Calculated properties

* TlSe-type TlInS2: r²SCAN+rVV10, harmonic lowest optical phonon at Γ (negative if imaginary) by r2SCAN 16 cm⁻¹, highest phonon at Γ without the LO shift by r2SCAN 341 cm⁻¹, lowest phonon among the waves that double the cell (negative if imaginary) by r2SCAN 9 cm⁻¹, most imaginary phonon (negative, or 0 if there is none) by r2SCAN 0 cm⁻¹, top of the phonon spectrum by r2SCAN 341 cm⁻¹, mean phonon frequency by r2SCAN 149 cm⁻¹